r2SCAN molecular dynamics run on m-ZrO2(-111) surface, modified from bare by replacing O with 2 F (0.8 nm⁻²), recoil ejection of F from the surface, single recoil event of 8.194 eV, F knocked outward at 0° to the surface normal, starting 0.18 Å below the highest atom, 2 F-Zr bonds to the substrate, 1.33 nm² supercell at 0 K (remark: the fragment may still share charge with the slab where its flight was stopped) finished: force on fluorine directed back towards the surface at 55.68 fs = 0.56 eV/Å
r2SCAN molecular dynamics run on Si0.5Ge0.5(100)-(2×1):H surface (initially one H per dimer atom) with HF added at a coverage of 3.3 nm⁻², recoil ejection of F from the surface, single trajectory, topmost F bonded to 1 surface Si atom and given 8.195 eV of kinetic energy along the outward normal, 1.22 nm² supercell, T = 0 K finished: force on fluorine directed back towards the surface at 6.14 fs = 4.43 eV/Å, force on fluorine directed back towards the surface at 13.36 fs = 3.56 eV/Å, force on fluorine directed back towards the surface at 22.06 fs = 2.56 eV/Å, force on fluorine directed back towards the surface at 31.06 fs = 1.55 eV/Å, force on fluorine directed back towards the surface at 44.56 fs = 0.87 eV/Å, force on fluorine directed back towards the surface at 59.56 fs = 0.48 eV/Å